P-doped Rh(110) (one substitutional dopant, site 4.0 Å below the surface) by BEEF-vdW on rescaled rev-vdW-DF2 geometries (remark: the same calculation in rev-vdW-DF2 missed its lab check on pure metals) => substitution energy (P taken from gaseous PH3 minus 3/2 H2, Rh returned to solid Rh) -0.48 eV, segregation energy (from the like site 5.2 Å deep, negative if this site is favored) -0.02 eV
capture of a free electron by vapor-phase GeH3(CF3) with dissociation to GeH3⁻ + CF3 by PBE0-D3(BJ)//ωB97X-D3(BJ) (remark: not checked against measurements) => thermochemical threshold energy at 0 K 1.53 eV
hydroxylated monoclinic HfO2(-111), with 2.3 terminal OH and 2.3 bridging OH per nm², C atom (bonded to O and W; one of 5 alike) of intact adsorbed W(CO)6, coverage 0.76 per nm² by PBEsol ΔSCF on r2SCAN+rVV10 geometries (remark: its lab check passed, but had no case like this; a bond of the surface opens) => core-level C 1s binding energy (from the vacuum level of the adsorbate-free surface, calibrated to one measured line) 291.60 eV
a-In–Ga–Zn–O with cation ratio In:Ga:Zn = 4:2:3, Zn atom (neighbours O at 1.95, 1.96, 1.97 and 2.07 Å; nearest metal Zn at 2.93 Å; 2.36 Å from the defect) at an O vacancy (charge +2; the missing O was bonded to 2 In and 2 Zn; nearest metals In at 2.2 Å, Zn at 2.3 Å, Zn at 2.4 Å, In at 2.5 Å and In at 3.4 Å) by r2SCAN ΔSCF (remark: not checked against measurements; a learned potential made the glass; without the cell's charged background, about 0.2 eV higher per unit of positive charge) => core-level Zn 2p binding-energy shift (relative to its element's mean in the defect-free film) 0.33 eV
amorphous In-Ga-Zn oxide (In:Ga:Zn = 4:1:1), In atom (bonded to 5 O and 1 H; to 6 O without the defect; 2.20 Å from the defect) at an O vacancy holding one H (charge +1; as H on metal; the missing O was bonded to 2 In, 1 Ga and 1 Zn; nearest metals In at 2.1 Å, Ga at 2.1 Å, In at 2.2 Å, Zn at 2.4 Å and Zn at 3.4 Å) by HSE06 on r2SCAN geometries (remark: such values missed their lab check, which had only other elements; a learned potential made the glass) => quadrupole coupling C_Q of ¹¹⁵In -274 MHz
ZrO2 in non-crystalline form, one N2 molecule, at one cell's limiting aperture, a ring window of 6 Zr and 6 O atoms, centered 1.32 Å from the closest atom of the undeformed glass, nearest contact N–O 2.09 Å by r2SCAN+rVV10 (remark: a learned potential made the glass; bonds of the glass change; for the intact gas, which may also react with the glass; a lower path may be missing) => length of the hop over the barrier 1.9 Å, largest net move of an atom of the glass in the hop over the barrier 1.3 Å, barrier of that single hop from its shallower side (at coarser settings) 0.11 eV, barrier of that single hop from its deeper side (at coarser settings) 2.26 eV
gaseous GaMe(OAc)⁺, singlet, cation of: (acetato)(methyl)gallium by ωB97X-D3(BJ) => Hirshfeld charge on the Ga atom 0.87 e, Hirshfeld charge on the methyl ligand 0.09 e, Hirshfeld charge on the acetato ligand 0.04 e
cubic diamond (C), complex formed by the hydrogen interstitial and arsenic on a lattice site, minimum-energy configuration at every charge state by r2SCAN meta-GGA => lowest principal value of the elastic dipole (positive if it expands the crystal) (charge 0) 30.6 eV, middle principal value of the elastic dipole (positive if it expands the crystal) (charge 0) 45.3 eV, highest principal value of the elastic dipole (positive if it expands the crystal) (charge 0) 45.3 eV
O vacancy in the vicinity of the a-SiO2/a-HfO2 interface, 5.5 Å into the amorphous HfO2 from interface 1, total charge +2, reaction: H in the O vacancy + H on a nearby anion → the vacancy + H2 by r2SCAN meta-GGA (remark: one path at one site in one model; the products have a lower arrangement; not checked against measurements) => reverse barrier 0.30 eV, reaction energy (final less initial state) 0.64 eV
amorphous MoO3 with an OH density of 4.1 nm⁻², as a model of native Mo oxide, tricarbonyl(trimethylenemethane)ruthenium adsorbed on a full inhibitor layer of 3-hexyne (bound by hexyne + H* → C6H11*; 2.7 per nm²), 10 Pa gas pressure, 1.46 nm² cell by transition-state theory on rev-vdW-DF2//r2SCAN+rVV10 (remark: not checked against measurements; one patch of a glass that a learned potential made; with estimated vibrations) => log10 of the equilibrium fractional coverage by the intact molecule, ignoring reactions (250 °C) -9.9
bare Ru(0001), reaction CoCp(CO)2 → C7H4CoO2* + H* (by C-H scission; CoCp(CO)2 = dicarbonyl(cyclopentadienyl)cobalt) at a full inhibitor layer of (dimethylamino)trimethylsilane (bound by SiMe3(NMe2) → SiC5H14N* + ½ H2; 1.9 per nm²), 1.57 nm² cell by rev-vdW-DF2//r2SCAN+rVV10 (remark: not checked against measurements; the inhibitors move aside, over an unknown barrier) => reaction energy (from the separated reactants to the adsorbed products) -1.54 eV
tetragonal PbTiO3, nickel dopant on a lead site by HSE06 hybrid DFT (remark: less sure for a partly filled d or f shell; the host's gap is unsure; this method missed its lab check) => transition level above valence band (+1/0) 0.43 eV, transition level below conduction band (+1/0) 2.72 eV, transition level above valence band (0/-1) 2.31 eV, transition level below conduction band (0/-1) 0.83 eV
Co (P6_3/mmc, no. 194), free-standing 1.06 nm thick (10-10) film, 10-atomic-layer slab, Co-terminated on both sides with an unrelaxed first interlayer spacing of 0.71 Å by RPBE on rescaled PBEsol geometries (remark: not checked against measurements) => excess energy over the bulk crystal (0 K) 0.255 eV/atom, excess energy per nominal surface area (0 K) 2.00 J/m²
SiI4* → SiI3* + I* on the Si-terminated TaSi2(10-12) surface by harmonic transition-state theory on rev-vdW-DF2 (remark: this method missed its lab check on barriers; it probably has a faster way to split) => log10 of the forward rate constant in s⁻¹ (200 °C) 12.4, log10 of the forward rate constant in s⁻¹ (300 °C) 12.4, log10 of the forward rate constant in s⁻¹ (400 °C) 12.4, log10 of the reaction probability per collision from the gas (300 °C) 0.0
aqueous complexation reaction Ni(H3SiO4)(H2O)5⁺ + H3SiO4⁻ = Ni(H3SiO4)2(H2O)4⁰ + H2O, ligand, in any protonation state: silicate by ωB97M-V/C-PCM//B3LYP-D4 with no outer waters (remark: the same calculation in ωB97M-V/SMD missed its lab check) => log10 of the binding constant at 25 °C 10.6
dissociation of H from adsorbed AlH3(N(CH3)3), leaving AlH2(N(CH3)3)* with H* also adsorbed, at Ir(111) by rev-vdW-DF2 (remark: this method puts whole depositions too far uphill) => reaction energy (each species adsorbed separately) -0.08 eV